Calculated properties

Formula; Space group; System; Theory; Calculated minimum direct energy gap [eV]; Strain-induced change in total energy [meV/atom]; Average in-plane normal stress (+ tensile, − compressive) [GPa]
C1 F3 I1; Cmc2₁; +1.5% (010) biaxial strain, out-of-plane dimension fixed; HSE06+D3; 4.788; -0.416; 0.151